PBEsol on HSE06 geometries gives Tc on Si's site in 4H-SiC in P63mc (4H polytype, charge 0, spin 1/2, on the quasi-cubic site of Si, about C1 symmetry, nucleus: Si with 4 C at 1.88 to 1.90 Å, 3.04 Å from the atom with the most spin) (remark: the isotropic part lacks core polarization) an isotropic HFCC of ²⁹Si of -26.6 MHz and a ²⁹Si dipolar hyperfine coupling T (A∥ = a$_{iso}$ + 2T) of -2.20 MHz.